Calculated properties

Compound, Symmetry, Case, lab value, Theory, Result
hexagonal Sc3In, P63/mmc, -, -, r²SCAN, incompressibility 68 GPa
Sc2TeS2, "Immm, no. 71", temperature: 300, -, HSE, "κ_L,c (300 K, BTE, HSE06) 4.73 W/(m K)"
Y2GeP(101) surface, "Cmcm, no. 63", -, -, r²SCAN, E_surf 0.88 J/m^2
GaZn2CuTe4, "I-42m, no. 121", window: 150 450, -, HSE, "Raman shift of the strongest line from 150 to 450 cm⁻¹ calculated with HSE06 154 cm^-1; Raman scattering efficiency of the strongest peak in the 150–450 cm⁻¹ range (HSE06) 627.5 10⁻⁹ per cm and steradian; total Raman scattering efficiency in the 150–450 cm⁻¹ range (HSE06, LO modes excluded) 993.9 10⁻⁹ per cm and steradian; area of the dominant Raman band in the 150–450 cm⁻¹ window normalised to the whole-spectrum area, from the HSE06 hybrid functional 12 %; maximum phonon frequency ω_max at Γ (HSE06, no NAC) 203 cm^-1"
Zr4CaO9, "C2/m, no. 12", -, -, r²SCAN, volume per atom 12.4 Å³ per atom
Mn3GeN, "I4/mcm, no. 140", -, "saturation moment per atom = 0.158 μB (T4 tetragonal, approximate, extrapolated to 0 K and infinite field)", r²SCAN, "maximum local magnetic moment 3.24 μB; magnetisation μ_0M 0.60 T; magnitude of the spin polarization at the Fermi level 24 %; lowest energy among non-FM spin configurations, referenced to FM -220 meV per magnetic atom"
MoN2, "P-6m2, no. 187", -, -, HSE, calculated lowest direct bandgap 1.76 eV
WMgSr2O6, "I4/m, no. 87", "gap: HSE06, wavelength: 532, thickness: 500", -, "r²SCAN with independent particles and HSE06's gap, at 532 nm", refractive index at 532 nm (for photon energies below the direct gap) 2.10; Δn at 532 nm (for hν < direct E_g) 0.008
Aurivillius-phase Nb2Bi2BaO9, -, -, -, HSE, calculated lowest direct bandgap 3.22 eV
AlNaF4(010) surface, "Cmcm, no. 63", -, -, r²SCAN+rVV10, E_vac − E_VBM 8.22 eV
GaIn3P4, "I-42m, no. 121", -, -, r²SCAN, electronic part of the relative permittivity at the r²SCAN level 9.59
GeSi7, "P-43m, no. 215", -, -, Slack's formula on r²SCAN's elastic constants, Slack-model lattice thermal conductivity κ_L at 300 K 30.0 W/(m K)